compound  system  method  remark  solution energy (taking up HF and NH3 and giving off H2O) [eV per N]
slab model of the orthorhombic Pca21 ZrO2 (100) surface (free-standing, 6 cation layers)  polar axis c, 1×2 cell, bare, doped with 1 N for O and 1 F for O per 51 Å² cell, dopants in the second cation layer  one-shot HSE06 on r2SCAN+rVV10 orbitals and geometries  not checked against measurements; the doped film is only metastable  1.702